greenockite (cadmium sulphide) / r²SCAN+D4 / bulk modulus: 62 GPa; vs measured: bulk modulus = 61.5 GPa
gallium antimonide / r²SCAN+D4 / bulk modulus: 56 GPa; vs measured: bulk modulus = 56.5 GPa
eulytite-type bismuth germanate / optB86b-vdW / bulk modulus: 58 GPa
rubidium titanyl phosphate (Pna2<sub>1</sub>) / HSEsol / bulk modulus: 94 GPa